Q: What does GAM give for γ-TiCu (space group P4/nmm) (-1.2% biaxial strain in the (100) plane)?
A: The lowest Γ-point phonon frequency excluding acoustic modes (imaginary reported as negative) is 191.7 cm⁻¹.

Q: What does TASK give for Cd2Hg2SSeTe2 (space group Cmm2)?
A: The CBM effective mass is 0.08 m0.

Task: estimate the DFT-PBEsol result for Zr2Mo (space group P-3m1) (on the lattice of Ta2Mo).
Answer: mean nearest-neighbour (NN) spacing 2.750 Å and Zr-site bond length averaged over the 8 nearest neighbours 2.798 Å

Task: estimate the DFT (LDA) result for ordered AlP0.6As0.4 (space group Imm2).
Answer: reciprocal of the direction-averaged inverse hole effective mass 0.328 m0

Task: estimate the DFT-r2SCAN result for ordered CaS0.2Te0.8 (space group I-4m2).
Answer: E_form -1.76 eV atom⁻¹

Q: What does SevenNet-l3i5 (machine-learned potential) give for RbKMgGeO4 (space group I-4)?
A: The bulk modulus B is 54 GPa.

Q: What does DFT-HSE06 give for Ba2InPO6 (space group Fm-3m) (+1.5% biaxial strain in the (001) plane)?
A: The average volume per atom is 12.4 Å3/atom.

Q: What does HSEsol give for Mn6Bi3Se2S (space group C2/m) (remark: not the ground state)?
A: The theoretical band gap is 0.00 eV.

Q: What does DFT-r2SCAN give for ordered Sc0.5Al0.5N (space group R-3m) (remark: without LO-TO splitting)?
A: The highest-frequency Γ mode without LO–TO splitting is 702 cm⁻¹.

Q: What does r2SCAN+D3(BJ)-ATM give for Bi8Pd3Rh (space group C2/m) (remark: doubtful: the cell and its end members may not have kept one structure)?
A: The energy of mixing ΔE_mix (reference states: Bi2Pd and Bi2Rh, both in space group I4/mmm) is -10.78 meV per atom.

Task: estimate the DFT-r2SCAN result for Ca3Cd2Al (space group P4/mmm).
Answer: theoretical density 3.809 g/cm³, mean nearest-neighbour (NN) spacing 3.265 Å, a-axis lattice constant 3.761 Å, lattice parameter c 11.47 Å and Cd-site bond length averaged over the 14 nearest neighbours 3.503 Å

Task: estimate the DFT-r2SCAN result for BaCa3CdTe5 (space group Cm) (on the lattice of BaSrCa3Te5) (remark: without LO-TO splitting).
Answer: highest-frequency Γ mode without LO–TO splitting 182 cm⁻¹

Task: estimate the PET-MAD-S 1.6 (machine-learned potential) result for Cd2Si2BiAs3 (space group C2).
Answer: lowest Γ-point phonon frequency excluding acoustic modes (imaginary reported as negative) 39.65 cm⁻¹

Task: estimate the DFT (LDA) result for Ag2CdSnSe4 (space group Pm).
Answer: E_form -0.21 eV atom⁻¹
Measurements on Ag2CdSnSe4 (orthorhombic, Cmc21) find a formation enthalpy of -300.8 kJ/mol (298 K, EMF).

Task: estimate the revTPSS result for Ta3Mo (space group Immm) (on the lattice of Zr3Mo).
Answer: DOS within ~0.2 eV of E_F 1.079 states/eV per atom and Fermi-surface average of v_F 3.794 10⁵ m/s

Task: estimate the DFT (LDA) result for Pd2In3 (space group P-3m1) (-1.2% uniaxial strain along [0001]).
Answer: DOS within ~0.2 eV of E_F 0.310 states/eV per atom